Simulation summary

According to linear response in PBEsol, NbNi3 in Pmmn, No. 59 has an electron-phonon interaction constant λ of 0.26.